First-principles data

formula & space group & functional & remark & maximum zone-center phonon frequency (no LO-TO splitting) [cm-1] \\
\hline
orthorhombic In2AlP2Sb & Imm2 & PET-MAD-S 1.6 (machine-learned potential) & without LO-TO splitting & 367 \\
trigonal NiPtCu & P3m1 & PET-OMat-S (machine-learned potential) & without LO-TO splitting & 260 \\